DFT results

At the DFT-LDA level, RhSn [P63/mmc] (in the RhBi lattice) shows a N(E) within ~0.2 eV of EF of 0.445 states/eV per atom and a mean Fermi velocity ⟨vF⟩ of 6.798 10⁵ m/s.
At the DFT-LDA level, CsK2TlCl4 [P2/m] (+0.8% biaxial strain in the (001) plane) shows a computed VBM–CBM gap of 3.75 eV.